Computed values

Compound	System	Method	Remark	Result
a-Al$_{2}$O$_{3}$/a-InGaZnO$_{4}$ interface with a nearby oxygen vacancy	2.0 Å deep in a-Al$_{2}$O$_{3}$, measured from interface 2	HISS	one site in one model; one charge is only metastable; the same calculation in HSE06 missed its lab check	Fermi level above the amorphous InGaZnO$_{4}$ VBM at which charge states +1 and 0 have equal formation energy 3.57 eV
(N_O + H) near the a-SiO$_{2}$/a-InGaZnO$_{4}$ interface (model 2)	1.5 Å deep in a-InGaZnO$_{4}$, measured from interface 1	r2SCAN	one site in one model; the glass itself may hold the carrier; the passivant doesn't stay bonded at the defect; a nearby site is lower; a lower state of another sort isn't counted; includes a wider rearrangement of the stack; an unsure charge correction; its depth differs with its charge; the same calculation in HSE06 missed its lab check	Fermi level above the amorphous InGaZnO$_{4}$ VBM at which charge states +4 and 0 have equal formation energy 0.53 eV